Computed values

With DFT (r2SCAN), we obtain for ZnRhF5 (space group C2/c, no. 15) an electron density-of-states effective mass of 1.6 m0, a CB effective density of states at 300 K of 5e+19 cm⁻³, an energy separation to the next conduction band of 0.56 eV, a hole effective mass mh* of 4.9 m0, a valence-band density-of-states effective mass of 7.9 m0 and an effective DOS Nv (T = 300 K) of 5.6e+20 cm⁻³.
With r2SCAN+rVV10, we obtain for tungstenite (WS2) (space group P63/mmc, no. 194) an average QTAIM atomic volume of W of 12.7 Å3 and an average QTAIM atomic volume of S of 21.2 Å3.
Calculations on LaPt2In7 (space group I4/mmm, no. 139) with DFT (r2SCAN) yield an interband contribution to ε2 at 3 eV of 11 and an interband contribution to ε2 at 5 eV of 6.7.
Calculations on BaSr3Ca2 (space group P4/mmm, no. 123) with DFT (r2SCAN) yield a mean Bader effective charge QB of Ba of 0.41 e, a mean Bader effective charge QB of Sr of 0.52 e and a mean Bader effective charge QB of Ca of -0.98 e.
With DFT (r2SCAN), we obtain for KZn4(PO4)3 (space group Pccn, no. 56) a ΔE_hull of 0.0 meV/atom, a cohesive energy Ec of 4.76 eV atom⁻¹ and a ρ_calc of 3.58 g/cm³.
Calculations on ScPd5B (space group P4/mmm) with DFT (r2SCAN) yield a per-atom electron population of the occupied Sc(3d) states of 1.7, a barycentre of the filled part of the Sc 3d band referenced to the Fermi energy of -2.46 eV, a per-atom electron population of the occupied Pd(4d) states of 9.3, a barycentre of the filled part of the Pd 4d band referenced to the Fermi energy of -2.85 eV, a per-atom electron population of the occupied B(2p) states of 2.4 and a barycentre of the filled part of the B 2p band referenced to the Fermi energy of -3.67 eV.
Calculations on UCr2Si2 (space group I4/mmm, no. 139) with DFT (r2SCAN) yield an optical absorption per unit volume of a small spherical particle in water between 400 and 700 nm of 13 μm²/μm³ and an optical absorption per unit volume of a small spherical particle in water between 700 and 1350 nm of 4.1 μm²/μm³.
With r2SCAN+rVV10, we obtain for LaPTe (space group P21/m, no. 11) an optical absorption per unit volume of a small spherical particle in water between 400 and 700 nm of 8.0 μm²/μm³ and an optical absorption per unit volume of a small spherical particle in water between 700 and 1350 nm of 5.2 μm²/μm³.
Calculations on V6MoCr5 (space group Cmmm, no. 65) with DFT (r2SCAN) yield a NN V–Cr separation of 2.53 Å and a NN V–Mo separation of 2.58 Å.
With r2SCAN+U, we obtain for Tl3Cu2O4 (space group C2/c, no. 15) a mean atomic volume of 17.3 Å³ per atom.
Calculations on CsTiSbO4 (space group P21/m) with r2SCAN+rVV10 yield a me*[010] of 0.78 m0, an electron effective mass along c of 4.1 m0 and a me* (⊥ bc) of 20 m0.
Calculations on TaIr3Ga2 (space group P4/mmm, no. 123) with DFT (r2SCAN) yield a total DOS at the Fermi energy calculated with SOC of 0.28 per eV per atom.